First-principles data

gaseous CrS2, name: chromium disulfide by binary-encounter-Bethe (BEB) theory on Hartree-Fock orbitals with an ωB97M-V threshold (remark: not checked against measurements; its ionization threshold is unsure; Hartree-Fock's electronic state may differ from DFT's; spin-contaminated) => electron-impact ionization rate coefficient (Maxwellian electrons, kT = 2 eV) 5.4e-16 m³/s, electron-impact ionization rate coefficient (Maxwellian electrons, kT = 3 eV) 3.8e-15 m³/s, electron-impact ionization rate coefficient (Maxwellian electrons, kT = 5 eV) 2.1e-14 m³/s, electron-impact ionization rate coefficient (Maxwellian electrons, kT = 10 eV) 9e-14 m³/s
clean Ru(0001) single-crystal surface, ordered monolayer of the phosphonic acid C4H11O3P (R-PO(OH)2 → RPO3* + H2, R = butyl), 3.17 molecules per nm², 1 per cell by rev-vdW-DF2 => number of gauche bonds in the tails 0 per cell, mean number of bonds to the surface 3 per molecule, mean bond length from the molecule's O to the surface's Ru 2.05 Å
Y₅Ir₂ (C2/c), r2SCAN structure, axes b < c < a by r²SCAN + Boltzmann transport with a constant relaxation time (remark: this method missed its lab check on Hall coefficients for a constant mean free path; a component's sign depends on the scattering that is assumed) => ordinary weak-field Hall coefficient at 295 K (negative if electron-like) (averaged over directions) -5.01 ×10⁻¹⁰ m³/C
SiHF₃* → SiHF₂* + F* on Rh(211) by optB88-vdW//rev-vdW-DF2 (remark: the same calculation in rev-vdW-DF2 missed its lab check; it probably has a faster way to split; DFT didn't follow the whole path) => activation barrier from the adsorbed reactant 0.66 eV, energy of the transition state relative to the gas-phase reactant 0.36 eV
binding of Cl⁻ to [GeCl₅(H₂O)]⁻ in water to give [GeCl₆]²⁻ and H₂O by ωB97M-V/C-PCM//B3LYP-D4 with no outer waters (remark: the same calculation in ωB97M-V/SMD missed its lab check) => log10 of the binding constant at 25 °C 1.3
gaseous CoFCl, name: chlorofluorocobalt by ωB97M-V without VV10//ωB97X-D3(BJ) (remark: not checked against measurements) => mean static electronic polarizability 5.59 Å³
zinc-blende ZnS (F-43m), H migration by the interstitial mechanism, path: the lowest for long-range travel, charge -1 by r²SCAN (remark: not checked against measurements) => migration barrier 1.09 eV, migration volume (positive if pressure raises the barrier) 0.1 Å³, slope of the migration barrier with tensile biaxial strain in the (001) plane (minimum over orientations) -80 meV/%, slope of the migration barrier with tensile biaxial strain in the (001) plane (maximum over orientations) 40 meV/%, slope of the migration barrier with tensile strain under uniaxial stress along [110] (minimum over orientations) -112 meV/%, slope of the migration barrier with tensile strain under uniaxial stress along [110] (maximum over orientations) 30 meV/%
wurtzite GaN (P63mc), Co on Ga's site, charge 0, spin 2, about Cs symmetry, nucleus: Ga with 4 N at 1.94 to 1.96 Å, 3.16 Å from the atom with the most spin by DD-PBE0 on HSE06 geometries => quadrupole coupling eQVzz/h of ⁶⁹Ga 5.82 MHz, net spin on the atom (in its Voronoi cell) 0.010 electrons
V_O–2H complex near the interface of a-Al₂O₃ on a-InGaZnO₄, 1.2 Å into the amorphous Al2O3 from interface 1 by HISS (remark: one site in one model; includes a wider rearrangement of the stack; a lower structure may be missing; the passivant doesn't stay bonded at the defect; an unsure charge correction; not checked against measurements) => binding energy (positive if bound) relative to 2 free H atoms (Fermi level at the VBM of amorphous InGaZnO4) 11.06 eV, binding energy (positive if bound) relative to 2 free H atoms (Fermi level at mid-gap of amorphous InGaZnO4) 7.51 eV
Si₃Ge (P-4m2) doped with 3.8×10²⁰ cm⁻³ phosphorus (3.12% of the Ge sites), ordered alloy, periodic array of neutral dopants, at the undoped r2SCAN lattice, no spin-orbit coupling by LAK on r²SCAN geometries (remark: not checked against measurements) => energy of the conduction valley at 0.33 of the way from Γ to Z relative to the band edge (undoped host) 0.156 eV, change on doping in the energy of the conduction valley at 0.33 of the way from Γ to Z relative to the band edge 0.026 eV
Re₂Al (I4/mmm), anti-site disordering, long-range order parameter -0.01, where 1 is ordered and 0 random by GGA-PBEsol (remark: a cell changed shape, which a film might not allow) => root-mean-square displacement of the atoms from their lattice sites 0.15 Å, largest principal strain against the perfect crystal at equal volume (in any cell, uncertain by up to 2 points) 5.3 %
reaction TiCpCl2* + AlH3Cl* → TiHCpCl2* + AlH2Cl* on Al-terminated Al3Ti(110) by r²SCAN+rVV10//rev-vdW-DF2 (remark: this method puts whole depositions too far uphill; may include the slab's own magnetism) => reaction energy (each species adsorbed separately) -0.19 eV
the Si adatom on Si-terminated CsCl-type OsSi(111), ideal cut, lowest-energy termination by r²SCAN + transition-state theory with r²SCAN vibrations (remark: this method missed its lab check on pure metals' adatoms; this ideal face wouldn't be stable in equilibrium; uses lower magnetic states in which it wasn't relaxed) => log10 of the defect's own diffusion coefficient in cm²/s at 300 °C -7.3
Cl-covered Si(001)-2×1, strained by −1.5% in its plane, reaction GeH4(g) + Cl* → H* + GeH3Cl(g) (exchange with a surface group; the two bonds swap partners) at a surface Si atom, 2.29 nm² cell by ωB97M-V//r²SCAN+rVV10 with a CCSD(T) cluster correction (remark: not checked against measurements) => activation barrier (from the adsorbed state) 1.85 eV, transition-state energy (relative to the separated reactants) 1.69 eV, reverse barrier (from the adsorbed products) 1.48 eV
wurtzite BeO (P63mc), Zn on Be's site, charge -2 by r²SCAN => distance from Zn to O (the 4th nearest O) 2.41 Å, stretching force constant between Zn and O (the 4th nearest O) 2.4 eV/Å²
gaseous Hf(NMe2)2(OH)2 by PBE0-D3(BJ) => dipole moment 0.25 D, HOMO energy -5.83 eV, calculated HOMO-LUMO gap 5.46 eV, zero-point energy 491.8 kJ/mol, standard entropy at 298 K 530 J/(mol K), harmonic wavenumber of the strongest infrared band 2968 cm-1
amorphous RuO₂ film on Ru(0001) bearing 3.8 OH/nm² (model of the native oxide on Ru), MoCl5 adsorbed on a full inhibitor layer of acetic acid (bound by AcOH + OH* → C2H3O2* + H2O; 3.8 per nm²), less one molecule per cell,, 1.57 nm² cell by r²SCAN+rVV10 (remark: not checked against measurements; one patch of a glass that a learned potential made; the reference layer relaxed to a lower form) => molecular adsorption energy (negative if bound) -1.98 eV
gaseous Ti(CH3CH(CH3)O)4 by PBE0-D3(BJ) => shortest Ti-O distance (centre to ligand) 1.784 Å, longest Ti-O distance (centre to ligand) 1.80 Å, intrinsic atomic orbital charge on the central Ti 1.48 e, Bader charge on the central Ti 2.32 e
fcc Ir (Fm3̄m), Ta_Ir-v_Ir complex, in the lowest form on its migration path by r²SCAN (remark: a rival form or path lies close; the same calculation in PBEsol missed its lab check) => relaxation volume -2.5 Å³
fcc Cu symmetric tilt Σ5 (310)/[001] GB with Ag solute, substituting for Cu 2.7 Å from the boundary plane, one solute atom per 0.81 nm² by r²SCAN (remark: this method missed its lab check) => segregation energy from a substitutional site in bulk Cu (negative if bound) -0.07 eV
zinc-blende AlP (F-43m), interstitial Si by HSE06 (remark: a lower state may be missing; a charge may not be stable; this method missed its lab check on levels) => zero phonon line (hole capture at charge +1) 1.40 eV, relaxation energy (hole capture at charge +1) 0.69 eV, mean phonon energy (hole capture at charge +1) 20 meV, lower bound on the Huang Rhys factor (hole capture at charge +1) 34.7, classical barrier to nonradiative capture (hole capture at charge +1) 0.18 eV, emission peak if radiative (hole capture at charge +1) 0.71 eV
gas-phase dissociation nHexNH2 → NH2CH2CH2CH2CH2 + C2H5, parent molecule: hexylamine by r²SCAN-D4//ωB97X-D3(BJ) (remark: not checked against measurements) => bond dissociation energy at 0 K 3.32 eV
tetragonal HfO₂ in P42/nmc with Y at 6.25% and Si at 3.12% of the cation sites and O vacancies at 1.56% of the O sites for charge neutrality, stress-free, one quasi-random Hf29Y2SiO63 cell by r²SCAN+rVV10 (remark: this method missed its lab check) => energy relative to the polar Pca21 phase 2.7 meV per formula unit
CaRu2Ge2 (I4/mmm), r2SCAN structure by r²SCAN + Boltzmann transport with a constant mean free path (remark: not checked against measurements) => transverse orbital magnetoresistance Δρ/ρ (averaged over three axes, with field times mean free path at 100 T nm) 1.4 %, transverse orbital magnetoresistance Δρ/ρ (averaged over three axes, with field times mean free path at 1000 T nm) 51 %, longitudinal orbital magnetoresistance Δρ/ρ (averaged over three axes, with field times mean free path at 100 T nm) 0.60 %, longitudinal orbital magnetoresistance Δρ/ρ (averaged over three axes, with field times mean free path at 1000 T nm) 9.4 %